Relaxed structures from a DFT study of the aqueous cleavage of the Ge-Ge bond of Ge(OH)3-GeH3 (a cluster model of germanium) by HF with H3O⁺; 3 further explicit waters, its parts already together

They can include metastable forms and fragments. Learned potentials proposed many of the starting structures.

The reactants' complex (1 F, 2 Ge, 16 H and 7 O atoms, charge +1, singlet), relaxed in B3LYP-D4 in a continuum of water:
26
pbc="F F F"
O 0.775 -1.833 1.609
Ge -0.343 -1.354 0.274
O 0.746 -0.395 -0.81
O -1.282 -0.021 1.083
Ge -1.666 -3.108 -0.792
F 0.58 3.343 0.426
O 2.122 1.437 0.395
O 2.211 0.239 2.664
O -1.38 2.195 -0.292
O -0.74 1.078 -2.629
H 1.21 -2.688 1.458
H 0.252 0.04 -1.547
H -2.111 -0.326 1.486
H -0.685 -4.195 -1.246
H -2.653 -3.623 0.261
H -2.38 -2.446 -1.976
H -0.497 2.753 0.032
H 1.503 2.273 0.442
H 1.608 0.727 -0.129
H 2.215 1.039 1.336
H 3.102 -0.039 2.93
H 1.749 -0.586 2.371
H -1.413 1.359 0.278
H -1.199 1.862 -1.219
H -1.458 0.649 -3.123
H -0.266 1.621 -3.28

The products' complex (1 F, 2 Ge, 16 H and 7 O atoms, charge +1, singlet), relaxed in B3LYP-D4 in a continuum of water:
26
pbc="F F F"
O 0.673 -2.59 -0.909
Ge -0.106 -1.862 0.501
O 1.118 -0.927 1.375
O -1.592 -1.077 0.041
Ge -1.745 1.192 3.021
F -0.627 -3.173 1.548
O 2.544 0.946 -0.067
O 0.948 1.244 -2.028
O 0.871 -1.031 -3.168
O -1.376 1.488 -0.829
H 1.511 -3.04 -0.703
H 0.781 -0.537 2.201
H -1.491 -0.14 -0.273
H -1.969 1.964 4.333
H -0.742 1.96 2.142
H -1.178 -0.204 3.338
H 0.898 0.336 -2.523
H 3.403 0.572 -0.321
H 2.107 0.258 0.489
H -1.365 2.09 -0.065
H 1.629 1.133 -1.256
H 0.083 -1.16 -3.72
H 0.049 1.395 -1.598
H 0.774 -1.661 -2.415
H -3.08 1.045 2.271
H -2.118 1.78 -1.383

The reactants' complex (1 F, 2 Ge, 16 H and 7 O atoms, charge +1, singlet), relaxed in B3LYP-D4 in a continuum of water:
26
pbc="F F F"
O -1.405 0.136 -0.026
Ge -0.656 -1.507 -0.152
O -0.557 -1.853 1.622
O 1.036 -1.076 -0.663
Ge -1.791 -3.154 -1.555
F -1.2 1.479 -2.375
O 1.658 2.982 0.107
O 0.843 -0.01 3.042
O 1.145 1.266 -2.003
O -0.179 1.764 1.544
H -1.485 0.581 -0.902
H -0.444 -2.798 1.816
H 1.504 -1.822 -1.074
H -3.159 -3.419 -0.916
H -1.916 -2.522 -2.946
H -0.908 -4.407 -1.57
H -0.155 1.417 -2.243
H 2.556 2.934 0.473
H 0.54 2.245 1.023
H 1.488 3.928 -0.034
H 0.532 0.027 3.96
H 0.372 -0.779 2.628
H 1.198 0.387 -1.541
H 1.394 1.928 -1.315
H 0.278 1.111 2.21
H -0.688 1.158 0.891

An intermediate (1 F, 2 Ge, 16 H and 7 O atoms, charge +1, singlet), relaxed in B3LYP-D4 in a continuum of water:
26
pbc="F F F"
O -0.529 1.956 -0.177
Ge 0 0.757 -1.416
O -1.733 -0.463 -0.51
O 1.109 -0.539 -0.623
Ge -0.984 0.257 -3.595
F 1.49 1.729 -1.811
O -1.169 -0.849 2.12
O 0.5 1.329 2.301
O 0.234 -2.612 0.589
O 2.721 0.309 1.135
H -1.478 1.873 0.011
H -1.829 -1.353 -0.888
H 0.714 -1.387 -0.188
H 0.029 0.718 -4.648
H -2.297 1.043 -3.655
H -1.213 -1.258 -3.616
H 1.824 -0.172 0.04
H -1.632 -0.599 0.47
H -1.833 -0.938 2.82
H -0.605 -0.073 2.36
H 0.141 1.706 1.461
H 0.432 2.031 2.965
H 0.976 -3.074 1.009
H -0.253 -2.163 1.32
H 2.052 0.776 1.697
H 3.333 0.995 0.826

An intermediate (1 F, 2 Ge, 16 H and 7 O atoms, charge +1, singlet), relaxed in B3LYP-D4 in a continuum of water:
26
pbc="F F F"
O -2.171 -0.315 2.007
Ge -1.466 -1.386 0.8
O -1.755 -0.648 -0.776
O 0.253 -1.652 1.174
Ge 0.73 -1.94 -2.406
F -2.262 -2.947 0.864
O -0.72 2.028 1.768
O -0.9 1.84 -0.825
O 1.641 1.334 -1.186
O 1.475 0.692 1.341
H -2.224 -0.711 2.895
H -1.13 -1.072 -1.467
H 0.716 -2.138 0.455
H 1.894 -0.864 -2.676
H 1.5 -2.615 -1.163
H 1.247 -2.984 -3.484
H 1.102 -0.247 1.328
H -0.844 2.808 2.331
H -0.896 2.067 0.164
H 0.695 1.281 1.621
H -1.308 0.912 -0.874
H 0.076 1.717 -1.074
H 1.776 0.555 -1.774
H 2.265 2.017 -1.483
H 1.661 0.934 0.373
H -1.354 1.334 2.067

An intermediate (1 F, 2 Ge, 16 H and 7 O atoms, charge +1, singlet), relaxed in B3LYP-D4 in a continuum of water:
26
pbc="F F F"
O 2.091 -0.713 -0.821
Ge 0.338 0.816 -0.964
O -0.722 -0.655 -1.165
O 0.741 1.08 0.784
Ge 1.565 1.824 -2.817
F -1.159 1.891 -0.833
O -3.36 1.292 0.634
O 1.479 -2.51 1.077
O -2.324 -1.039 0.81
O -0.317 -0.824 2.399
H 2.286 -1.189 -1.644
H -0.202 -1.451 -1.362
H 1.693 0.963 0.941
H 2.809 2.48 -2.206
H 1.936 0.682 -3.77
H 0.637 2.85 -3.476
H -1.736 -0.968 -0.026
H -3.392 1.797 1.462
H 2.223 -2.79 1.631
H -2.607 1.667 0.125
H 0.878 -2.016 1.679
H 1.916 -1.413 -0.129
H -1.638 -1.005 1.565
H -2.82 -0.136 0.83
H -0.381 -0.599 3.34
H 0.068 -0.034 1.936

An intermediate (1 F, 2 Ge, 16 H and 7 O atoms, charge +1, singlet), relaxed in B3LYP-D4 in a continuum of water:
26
pbc="F F F"
O 0.122 -0.982 -1.372
Ge 1.118 0.56 -1.106
O 2.729 -0.42 -1.002
O 1.274 0.942 0.697
Ge 1.577 2.147 -2.901
F -0.649 1.442 -0.934
O -0.47 0.392 2.395
O -1.766 -1.703 0.091
O -2.448 0.724 0.734
O -0.57 -2.27 2.401
H 0.738 -1.726 -1.48
H 3.211 -0.391 -1.843
H 2.144 0.64 1.008
H 2.949 1.842 -3.528
H 0.47 2.021 -3.961
H 1.572 3.564 -2.305
H -1.865 1.135 0.033
H 0.285 0.624 1.686
H -1.336 0.594 1.917
H -0.457 -0.605 2.511
H -0.964 -1.408 -0.541
H -1.348 -2.039 0.938
H -2.222 -0.837 0.342
H -3.287 1.209 0.765
H 0.277 -2.744 2.356
H -1.083 -2.712 3.098
